Computed values

Compound, Space group, System, Functional, Mean outward displacement of first-shell atoms from the defect site [Å], Maximum change in position of a host atom [Å]
B2 ScZn, No. 221, "neutral vacant Zn site, 32-atom cell", DFT (r2SCAN), -0.058, 0.058
SrHfP2, No. 160, "neutral vacant Sr site, 28-atom cell", DFT (r2SCAN), 0.018, 0.103